Calculated properties

HSE06 run on Sn3SeS2 (C2/m) finished: cell volume per atom = 25.2 Å^3/atom
MS0 run on MgCu2SiS3Se (Cm) finished: computed minimum direct band gap = 1.989 eV
HSE12s run on TiTaAlC (P-6m2) (remark: doubtful: it includes the strain energy of another functional's geometry) finished: energy per atom referenced to the P63mc structure = -0.89 meV/atom
PET-OMAD-S (machine-learned potential) run on Al2BAs3 (P3m1), +1% uniaxial strain along [0001] finished: Tr(κL)/3 at 300 K = 29.80 W/m-K, lattice thermal conductivity perpendicular to the c axis at 300 K = 31.92 W/m-K, c-axis lattice thermal conductivity at 300 K = 25.55 W/m-K, Tr(κL)/3 at 300 K with zero isotopic mass variance = 29.97 W/m-K
r2SCAN run on Ni2CoIn3 (Cmmm) finished: cell volume per atom = 17.0 Å^3/atom
PET-OMat-S (machine-learned potential) run on Ga3Al2AsSb4 (Imm2), +0.75% uniaxial strain along [010] finished: cell volume per atom = 28.9 Å^3/atom
PET-OMAD-S (machine-learned potential) run on InAlBP3 (Pmn21) (remark: without LO-TO splitting) finished: maximum zone-center phonon frequency (no LO-TO splitting) = 675 cm⁻¹
MACE-MPA-0 (machine-learned potential) run on Ac4N2SeO2 (C2/m) finished: frequency of the highest optical mode at Γ in the computed cell = 432.3 cm⁻¹